| crystal | system | method | remark | length of the shortest tungsten–chlorine bond [angstrom] | length of the longest tungsten–chlorine bond [angstrom] | closest W–Ni contact distance to the surface [angstrom] | max. W-Ni bond length (adsorbate-substrate) [angstrom] | closest W–Al contact distance to the surface [angstrom] | max. W-Al bond length (adsorbate-substrate) [angstrom] |
|---|---|---|---|---|---|---|---|---|---|
| clean (110) surface of NiAl | W atom (bonded to 6 Cl, and to 2 Ni and 2 Al of the surface) of intact adsorbed WCl6, adsorbed at a surface density of 1.08 × 10¹⁴ per cm² | r2SCAN+rVV10 | partly dissociated, with a bond stretched by over 18%; may be in another magnetic state; at best metastable, as a reacted form is lower | 2.33 | 2.73 | 2.46 | 3.07 | 3.04 | 3.05 |